DFT results

Formula	Space group	System	Method	Result
W₈Ta₂Ti	-	thin film exposing the (001) face, approximately 14 Å thick, indexed in the unit cell of the ordered structure	WC	D(E) averaged from about 0.2 eV below to about 0.2 eV above E_F 0.768 states/eV per atom
TiSb3P	Pm	-	SevenNet-0 (machine-learned potential)	VRH shear modulus G 13.32 GPa; Hill Young's modulus E_H 37.33 GPa; max. Γ phonon freq. (computed cell) 316.7 1/cm; Voigt-Reuss-Hill Poisson ratio ν_VRH 0.402; v_L (polycrystal) 3.599 km/s; speed of sound (shear waves, polycrystal) 1.459 km/s
HgGeSe	P2₁/m	(100) surface plane, 3.9 Å thick layer	SCAN+rVV10	theoretical lowest direct band-gap energy E_dir 1.343 eV
AlZnMg	P6̄2m	-	GGA-PBEsol	D(E) averaged from about 0.4 eV below to about 0.4 eV above E_F 0.346 states/eV per atom